DFT results

According to rev-vdW-DF2, adsorbed COS on clean CoSi2(111) with a Si–Co–Si triple layer as the outermost layer (0.91 intact molecules per nm²) (remark: not checked against measurements; at best metastable, as a reacted form is lower in r2SCAN+rVV10) has an adsorption energy (negative if bound) of -1.05 eV.
According to rev-vdW-DF2//r²SCAN+rVV10, the etch step (*O)SiF3 + COF2(g) → *OCOF + SiF4(g) (COF2 breaking the last Si-O back bond; once the site has reacted with 2 HF) on α-cristobalite SiO2(101) slab terminated with F at an areal density of 4.9 nm⁻² (1.63 nm² surface cell) (remark: r2SCAN+rVV10 missed its lab check on barriers) has an activation barrier (from the adsorbed state) of 2.08 eV, a transition-state energy (relative to the separated reactants) of 1.72 eV and a reverse barrier (from the adsorbed products) of 2.05 eV.
According to scalar-relativistic r²SCAN, a two-atom system of uncharged V and Ge in free space (energetically lowest electronic state obtained) has a highest occupied orbital energy (1.2 Å apart) of -3.93 eV, a highest occupied orbital energy (1.3 Å apart) of -3.61 eV, a highest occupied orbital energy (1.4 Å apart) of -3.84 eV, a highest occupied orbital energy (1.5 Å apart) of -4.22 eV, a highest occupied orbital energy (1.6 Å apart) of -4.40 eV and a highest occupied orbital energy (1.8 Å apart) of -4.63 eV.
At the r²SCAN+rVV10 level, clean C54-TiSi2(001) with adsorbed TaF5 (0.64 intact molecules per nm²) (remark: the thin slab distorts; the surface is metastable, as it has a lower form; at best metastable, as a reacted form is lower in r2SCAN+rVV10) shows a shortest bond from adsorbate Ta to surface Si of 2.62 Å, a shortest bond from adsorbate F to surface Ti of 2.02 Å and a largest change in Ta-F bond length on adsorption of 0.203 Å.
At the BEEF-vdW on rev-vdW-DF2 geometries level, an ordered monolayer of the phosphonic acid C4H11O3P (R-PO(OH)2 → RPO3H* + ½ H2, R = butyl) on clean Co(0001) (1-molecule cell, 4.76 molecules/nm²) (remark: not checked against measurements; uncertain by about 0.2 μB) shows a change in the ferromagnetic slab's spin moment on coating of 0.0 μB per molecule.
According to transition-state theory on optB88-vdW//r²SCAN+rVV10, the reaction Si2H6 → SiH2(SiH3)* + H* (opening one of the surface's Si-Si bonds) on Si(100)-(2×1):Cl with one Cl per dimer atom (1.18 nm² supercell, gas pressure 10 Pa) (remark: r2SCAN+rVV10 missed its lab check on sticking probabilities; a higher saddle may lie on the way; a lower, reacted state exists; with estimated vibrations) has a log10 of the rate constant of the reaction from the adsorbed state in s⁻¹ (250 °C) of -9.1.
According to ωB97M-V//ωB97X-D3(BJ), dissociative electron capture by gaseous CrO2Cl to give CrOCl⁻ and atomic oxygen (remark: not checked against measurements; unsure, as CCSD(T) disagrees; the double hybrid and the other functionals disagree) has a thermochemical threshold energy at 0 K of 2.22 eV.
According to r²SCAN on PBEsol geometries, a random distribution of silicon vacancies in NiSi in Pnma, no. 62 (defect-to-lattice-site ratio 12.0:100, corresponding to 24% of the silicon positions) (remark: the lattice partly rebuilt itself on relaxing; a cell changed shape, which a film might not allow) has a rough share of the projected density of states at the Fermi level (on Ni) of 88 % and a rough share of the projected density of states at the Fermi level (on Si) of 12 %.
At the r²SCAN level, Ce on Al's site in α-Al2O3 in R-3c (charge +1) shows an on-site force constant of Ce (softest direction) of 17.0 eV/Å², an on-site force constant of Ce (intermediate direction) of 36.0 eV/Å² and an on-site force constant of Ce (stiffest direction) of 36.0 eV/Å².
At the HSE level, the oxygen–silicon complex (O_i–Si_La) in hexagonal La2O3 (lowest-energy structure taken separately for each charge) (remark: the pair may not be bound; not checked against measurements) shows a transition level above the valence band top at a hydrostatic volume change of -1.5% (+1/-1) of 1.635 eV, a transition level above the valence band top at a hydrostatic volume change of +1.5% (+1/-1) of 1.664 eV, a transition level above the valence band top at -2% biaxial strain in the (001) plane (+1/-1) of 1.686 eV, a transition level above the valence band top at +2% biaxial strain in the (001) plane (+1/-1) of 1.516 eV, a transition level above the valence band top at -1% strain under uniaxial stress along [100] in the most favourable orientation (+1/-1) of 1.608 eV and a transition level above the valence band top at +1% strain under uniaxial stress along [100] in the most favourable orientation (+1/-1) of 1.642 eV.
According to DFT-LDA, Sr5Ti4O13 (Ruddlesden-Popper) ((001) film at +1% biaxial strain, space group Cmc21, the ideal Ruddlesden-Popper cell's axes a ≤ b) (remark: the same calculation in r2SCAN+rVV10 missed its lab check; functionals disagree on how polar it is; the cell is polar, so this may be a frozen ferroelectric's response; its symmetry isn't settled; r2SCAN+rVV10 missed a lab check of how strain shifts anatase's soft mode) has a soft-mode frequency along a of 28 cm-1, a soft-mode frequency along b of 28 cm-1, a soft-mode frequency along c of 173 cm-1, a soft-mode share of the ionic permittivity along a of 0.18, a soft-mode share of the ionic permittivity along b of 0.18 and a soft-mode share of the ionic permittivity along c of 0.19.
According to HSE, carbon incorporated on the oxygen sublattice (CO) in monoclinic Ga2O3 (charge +1, spin 1/2, on the O site with 3 Ga at a mean 1.87 Å, about Cs symmetry, nucleus: Ga with 5 O at 1.90 to 2.07 Å, 2.99 Å from the atom with the most spin) (remark: this charge is never the stable one; the isotropic part lacks core polarization) has a principal ⁶⁹Ga hyperfine value (smallest in size) of 28.9 MHz, a principal ⁶⁹Ga hyperfine value (middle in size) of 29.1 MHz and a principal ⁶⁹Ga hyperfine value (largest in size) of 34.9 MHz.
According to rev-vdW-DF2 + harmonic transition-state theory, inward hopping of F atoms at the IrAl(110) surface with Al/Ir termination (2.0 F/nm², most stable site at depth ≤ 2.15 Å → most stable site at 2.15–4.3 Å depth) (remark: not checked against measurements; a whole plane shifted sideways, so it may depend on the slab's size) has a log10 of the rate constant in s⁻¹ (200 °C) of 4.8, a log10 of the rate constant in s⁻¹ (300 °C) of 6.2 and a log10 of the rate constant in s⁻¹ (400 °C) of 7.1.
At the rev-vdW-DF2 level, CCCCC adsorbed on Si-terminated MnP-type RhSi(011) (axes b < a < c) shows a shortest bond from adsorbate C to surface Si of 1.83 Å, a shortest bond from adsorbate C to surface Rh of 2.28 Å and a longest C-C bond length within the adsorbate of 1.39 Å.
According to r²SCAN, (Sn_Ga + H) near the a-SiO2/a-InGaZnO4 interface (model 2) (2.5 Å into the a-InGaZnO4 from interface 1) (remark: one site in one model; includes a wider rearrangement of the stack; not checked against measurements) has a binding energy (positive if bound) relative to a free H atom (Fermi level at the VBM of amorphous InGaZnO4) of 4.16 eV, a binding energy (positive if bound) relative to a free H atom (Fermi level at mid-gap of amorphous InGaZnO4) of 3.40 eV and a binding energy (positive if bound) relative to a free H atom (Fermi level at the CBM of amorphous InGaZnO4) of 2.65 eV.
According to r²SCAN+rVV10, the reaction Si-O + NH3 → Si-NH2 + H-O of one molecule with one Si-O bond in phosphosilicate glass (PSG) with P:Si = 1:8 (Si32P4O74 model) (single typical site: bond length 1.61 Å, Si under attack with 4 O neighbors, departing O with 2 Si neighbors and a bond angle of 156°) (remark: not checked against measurements; the glass is a bond-switching model) has an energy of the molecule beside the bond before it reacts (relative to the free gas and the empty glass) of -0.20 eV.